First-principles data

Q: What does ωB97X-D3(BJ) give for gaseous Hf(vinyl)Cl3⁺ (doublet, cation of: trichloro(vinyl)hafnium)?
A: The zero-point vibrational energy (ZPVE) is 1.160 eV.

Q: What does transition-state theory on optB88-vdW//r2SCAN+rVV10 give for the reaction Ru(tmm)(CO)3 → Ru(tmm)(CO)2* + CO (Ru(tmm)(CO)3 = tricarbonyl(trimethylenemethane)ruthenium) at a full inhibitor layer of trimethoxy(propyl)silane (bound by Si(nPr)(OMe)3 + H* → SiC5H13O2* + CH4O; 1.6 per nm²), less one molecule per cell, on amorphous Ta2O5 with 4.7 OH per nm² (1.27 nm² cell, gas at 10 Pa) (remark: not checked against measurements; an unconfirmed saddle; one patch of a glass that a learned potential made; the slab has a lower form; with estimated vibrations)?
A: The log10 of the site-normalised net rate (s⁻¹) at 150 °C, parallel reactions not considered is -10.0, the log10 of the site-normalised net rate (s⁻¹) at 250 °C, parallel reactions not considered is -8.2 and the log10 of the site-normalised net rate (s⁻¹) at 350 °C, parallel reactions not considered is -7.0.

Q: What does transition-state theory on r2SCAN+rVV10 (no better than guessing on published processes) give for the initial uptake of bis(ethylcyclopentadienyl)ruthenium after the inhibitor bis(dimethylamino)dimethylsilane (100 Pa; a layer with a one-molecule gap in each cell wherever it stays, which leaves SiOCH with none) on TiN(111), with a full layer of O in the places of the next N, and H on one O in three versus methylated amorphous SiO2 (a model of SiOCH), with 2.8 Si-CH3 and 1.4 OH per nm² (precursor pressure of 10 Pa) (remark: this method missed its lab check on sticking probabilities; first steps on ideal surfaces, not a film's selectivity; one patch of a glass that a learned potential made; the limits are for a further step that takes 1 s or no time; the slab may have a lower form; this approach missed its lab check on selectivity; uptake on SiOCH may be too high; uptake on oxidised TiN is rough)?
A: The log₁₀ of uptake rate on oxidized TiN over SiOCH (lower limit, 150 °C) is 2.2 and the log10 of the oxidized-TiN/SiOCH uptake rate ratio, upper limit, at 150 °C is 22.8.

Q: What does r2SCAN give for a freestanding 0.72-nm-thick (110)-oriented thin film of scandium trialuminide [Pm-3m] (thickness 5 atomic layers, two Al-terminated surfaces, plus an ordered top-side F adlayer, areal density 4.2 at./nm², T = 300 K, I ∥ [001]) (remark: not checked against measurements)?
A: The width-normalized ballistic conductance is 6.35 G₀/nm, the ballistic conductance per unit cross-sectional area is 0.681 ×10¹⁵ S/m², the ballistic conductance per unit area relative to bulk is 1.17, the electrical conductivity normalized to the bulk value for the same constant relaxation time is 0.798 and the ballistic conductance normalized to the clean-film value in the same crystallographic direction is 0.861.